According to r²SCAN, paired Sc-on-V and V-on-Sc antisites in scheelite-type ScVO4 in I4_1/a, no. 88 (charge: 0) has a formation energy of a close antisite pair of 3.31 eV.